Computed values

Within RPBE//rev-vdW-DF2, CH3C(CH)C(CH2)CH3 on CsCl-structured RuSi(110), mixed Ru/Si termination (remark: the same calculation in rev-vdW-DF2 missed its lab check) is found to have an E_form using CH4 gas and H2 gas as references of 7.17 eV. nitrogen vacancy near the Si2N2O/Si(001) interface (1.7 Å into the amorphous Si2N2O from interface 2, at a site bonded to 3 Si, Fermi level at the VBM of Si, against N2 molecules) was studied in HISS (remark: one site in one model; not checked against measurements), where its defect formation energy in charge state 0 equals 3.86 eV and its defect formation energy in charge state -1 equals 5.19 eV. SiCH3 adsorbed on Si-terminated tetragonal WSi2(112) was studied in rev-vdW-DF2 (remark: this method missed its lab check), where its ΔE_f (vs. CH4(g), SiH4(g), H2(g)) equals -0.17 eV. Within DFT-r2SCAN, interstitial F in amorphous In-Ga-Zn oxide (In:Ga:Zn = 1:3:6) (at a site where it rests at charge -1 as a fluoride ion, with F bonded to Zn at 2.00 Å, Zn at 2.14 Å, Zn at 2.30 Å, Fermi level at the conduction band minimum, against ½F2) (remark: a learned potential made the glass; not checked against measurements; one site in one model) is found to have a formation energy in charge state -1 of -3.51 eV. an O-O dimer formed by self-trapped holes (peroxide, defect charge +2) in a-InGaZnO4 (mean over sites at the top of the valence band, Fermi level at the conduction band minimum, against the perfect film) was studied in HISS (remark: a learned potential made the glass; not checked against measurements, and a related check on crystals missed), where its formation energy in charge state +2 equals 4.30 eV. cyclo-[C(C(C)(CH2))CCHC(CH3)(O)CHCH] on Ru(10-11) was studied in rev-vdW-DF2 (remark: this method missed its lab check), where its ΔE_f (vs. CH4(g), H2O(g), H2(g)) equals 8.11 eV. near-interface V_N in a SiO2/Si3N4 stack (1.1 Å into the amorphous SiO2 from interface 1, at a site bonded to 3 Si, Fermi level at the VBM of amorphous Si3N4, against N2 molecules) was studied in HISS (remark: one site in one model; probably a metastable form; not checked against measurements), where its defect formation energy in charge state 0 equals 4.40 eV. Within r²SCAN+rVV10//rev-vdW-DF2, Ni(CH3C(O)CC(CH3)O)(acac) adsorbed on Al/Ni-terminated NiAl(110) (acac: acetylacetonate) (remark: the same calculation in rev-vdW-DF2 missed its lab check) is found to have a formation energy relative to Ni(s), CH4(g), H2O(g) and H2(g) of 10.00 eV. adsorbed SiH2Br on Mo(111) was studied in r²SCAN+rVV10//rev-vdW-DF2 (remark: the same calculation in rev-vdW-DF2 missed its lab check; some starts fell apart, so it may be short-lived), where its ΔE_f (vs. SiH4(g), HBr(g), H2(g)) equals -3.21 eV. Al(C2H5)Cp adsorbed on Al/Rh-terminated RhAl(110) was studied in optB88-vdW//rev-vdW-DF2 (remark: the same calculation in rev-vdW-DF2 missed its lab check), where its reaction energy of formation from solid aluminum, gaseous CH4 and gaseous H2 equals 4.66 eV. interstitial O in amorphous In-Ga oxide (In:Ga = 1:1) (at a site where it rests at charge 0 as a peroxide ion, with O bonded to Ga at 1.90 Å, In at 2.18 Å, In at 2.53 Å, and O bonded to In at 2.13 Å, In at 2.43 Å, Fermi level at the conduction band minimum, against ½O2) was studied in HISS (remark: a learned potential made the glass; not checked against measurements, and a related check on crystals missed; one site in one model), where its formation energy in charge state 0 equals 0.98 eV and its formation energy in charge state -2 equals -1.64 eV. Within HISS, a-In-Ga-O (In:Ga = 3:1) containing an O_i defect (at a site where it rests at charge 0 as a peroxide ion, with O bonded to In at 2.09 Å, In at 2.23 Å, and O bonded to In at 2.20 Å, In at 2.22 Å, Fermi level at the conduction band minimum, against ½O2) (remark: a learned potential made the glass; not checked against measurements, and a related check on crystals missed; a single hole may be bound too weakly; one site in one model) is found to have a formation energy in charge state -1 of 0.29 eV. H_i point defect near the interface of a-Al2O3 on a-InGaZn4O7 (1.2 Å into the amorphous InGaZn4O7 from interface 1, bonded to 1 O at charge +1, bonded to 1 In at charge -1, Fermi level at the VBM of amorphous InGaZn4O7, against H2 molecules) was studied in DFT-HSE06 (remark: one site in one model; not checked against measurements), where its defect formation energy in charge state 0 equals 2.48 eV and its defect formation energy in charge state -1 equals 4.17 eV. the Cl dopant at the O site of amorphous Ga-Zn-O with cation ratio Ga:Zn = 1:1 (at an O site originally bonded to Ga at 1.83 Å, Ga at 1.84 Å, Zn at 1.98 Å, Fermi level at the conduction band minimum, against ½Cl2 and ½O2) was studied in DD-PBE0 (remark: a learned potential made the glass; not checked against measurements; one site in one model; the ion has left its site, so it's more like an interstitial near a neutral vacancy), where its formation energy in charge state -1 equals 2.37 eV. CHCHCC adsorbed on Co/Si-terminated CoSi2(110) was studied in r²SCAN+rVV10//rev-vdW-DF2 (remark: the same calculation in rev-vdW-DF2 missed its lab check), where its E_form using CH4 gas and H2 gas as references equals 5.92 eV. Within rev-vdW-DF2, the Ir(CH3C(O)CC(CH3)O) adsorbate on the Ir(111) slab (remark: this method missed its lab check) is found to have a formation energy relative to Ir(s), CH4(g), H2O(g) and H2(g) of 5.81 eV. a-In-Zn-O (In:Zn = 1:1) containing an F_i defect (at a site where it rests at charge -1 as a fluoride ion, with F bonded to In at 2.14 Å, In at 2.29 Å, Fermi level at the conduction band minimum, against ½F2) was studied in DFT-r2SCAN (remark: a learned potential made the glass; not checked against measurements; one site in one model), where its formation energy in charge state -1 equals -3.09 eV. Si-terminated PtSi(011) slab (axes b < a < c) carrying adsorbed Si2 was studied in RPBE//rev-vdW-DF2 (remark: the same calculation in rev-vdW-DF2 missed its lab check), where its E_form using SiH4 gas and H2 gas as references equals 0.36 eV. SiFI adsorbate on NiSi2(111), Si-terminated was studied in rev-vdW-DF2 (remark: this method missed its lab check; some starts fell apart, so it may be short-lived), where its formation energy ΔE_f with respect to gaseous HF, SiH4, HI and H2 equals -2.29 eV. Within HISS, the F dopant at the O site of amorphous In-Zn-O with cation ratio In:Zn = 1:2 (at an O site originally bonded to Zn at 1.93 Å, Zn at 2.07 Å, Zn at 2.07 Å, Zn at 2.15 Å, Zn at 2.16 Å, Fermi level at the conduction band minimum, against ½F2 and ½O2) (remark: a learned potential made the glass; not checked against measurements; one site in one model) is found to have a formation energy in charge state +1 of -0.67 eV. RuO adsorbate on RuAl(100), Al-terminated was studied in optB88-vdW//rev-vdW-DF2 (remark: the same calculation in rev-vdW-DF2 missed its lab check), where its reaction energy of formation from solid ruthenium, gaseous H2O and gaseous H2 equals 0.58 eV. oxygen interstitial (O_i) in a-In-Ga-Zn-O with In:Ga:Zn = 10:1:1 (at a site where it rests at charge 0 as a peroxide ion, with O bonded to In at 2.13 Å, In at 2.20 Å, and O bonded to In at 2.14 Å, In at 2.29 Å, In at 2.47 Å, Fermi level at the conduction band minimum, against ½O2) was studied in DFT-HSE06 (remark: a learned potential made the glass; not checked against measurements, and a related check on crystals missed; one site in one model), where its formation energy in charge state 0 equals 1.08 eV and its formation energy in charge state -2 equals -0.42 eV. a peroxide center from intrinsic hole trapping (q = +2) in amorphous indium-gallium-zinc oxide with a metal atom ratio of 1:1:2 (on atoms within a few Å of an O site at the top of the valence band, originally bonded to Ga at 1.84 Å, Zn at 1.91 Å, Zn at 1.97 Å, Fermi level at the conduction band minimum, against the perfect film) was studied in DD-PBE0 (remark: a learned potential made the glass; not checked against measurements, and a related check on crystals missed; one site in one model), where its formation energy in charge state +2 equals 4.32 eV. the Mo2N(001) slab (β phase, Mo/N termination) with Mo(HI)(NH)I2 adsorbed was studied in optB88-vdW//rev-vdW-DF2 (remark: the same calculation in rev-vdW-DF2 missed its lab check; a bond is so stretched that an adsorbate may be little more than its pieces; the program warned about an electronic state; some starts fell apart, so it may be short-lived), where its formation energy relative to Mo(s), HI(g), NH3(g) and H2(g) equals -4.87 eV.